Q: What does DD-r²SCAN give for an interstitial H atom next to an interstitial F atom in m-HfO2 (N↑ − N↓ equivalent to 1 μB at q = +1 and 0 μB at q = 0) (remark: from an extrapolated curve; such barriers missed their lab check, and real ones can be far lower)?
A: The Marcus capture barrier (electron capture at charge +1) is 1.91 eV.